surface reaction CH3C(O)CHCCH_ads → CH3CCHCCH_ads + O_ads on single-crystal Mo(321) by harmonic transition-state theory on rev-vdW-DF2 (remark: this method missed its lab check on barriers) -> log10 of the forward rate constant in s⁻¹ at 200 °C 11.0, log10 of the forward rate constant in s⁻¹ at 300 °C 11.3, log10 of the forward rate constant in s⁻¹ at 400 °C 11.5, 300 °C reverse rate constant per site at unit coverages, log10(k/s⁻¹) -2.5
AlEt3 adsorbed on α-quartz SiO2(0001) with 9.7 geminal silanols per nm², intact molecule, surface coverage 0.70 nm^-2 by HSE06-D3//r2SCAN+rVV10 (remark: the same calculation in r2SCAN+rVV10 missed its lab check; counts from the monomer, though the vapour can be largely dimers) -> E_ads (negative for stable adsorption) -1.14 eV